First-principles data

According to LDA, RhPdZnGa(1 1 0) surface (P4mm, No. 99) (8.6 Å thick) has a near-Fermi-level density of states (DOS, window half-width ≈ 0.2 eV) of 0.361 states/eV per atom.
At the BEEF-vdW level, MgTiCuIn (P4mm, No. 99) shows a near-Fermi-level density of states (DOS, window half-width ≈ 0.2 eV) of 0.794 states/eV per atom and a Fermi velocity averaged over the Fermi surface of 2.747 10⁵ m/s.
According to HSE03+SOC, BaMg2Ge2 (I4/mmm, No. 139) has a near-Fermi-level density of states (DOS, window half-width ≈ 0.2 eV) of 0.214 states/eV per atom.
According to PBEsol, the (100) surface of MgHfBi (P4/nmm) (8.7 Å film) has a near-Fermi-level density of states (DOS, window half-width ≈ 0.2 eV) of 0.393 states/eV per atom.
According to HSE06, Ag8In3(1 0 0) surface (C2/m, No. 12) (13.5 Å thick) has a near-Fermi-level density of states (DOS, window half-width ≈ 0.2 eV) of 0.278 states/eV per atom.
At the PBEsol level, ordered Ta2W0.5Mo0.5(1 1 0) surface (P4/mmm, No. 123) (6.8 Å thick) shows a near-Fermi-level density of states (DOS, window half-width ≈ 0.2 eV) of 1.067 states/eV per atom.
According to PBEsol, the (010) surface of Pt7Cu4 (P-1) (13.8 Å film) has a near-Fermi-level density of states (DOS, window half-width ≈ 0.2 eV) of 1.016 states/eV per atom.
According to AM05, NiAu4Zn3 (P4/mmm, No. 123) has a near-Fermi-level density of states (DOS, window half-width ≈ 0.2 eV) of 0.386 states/eV per atom.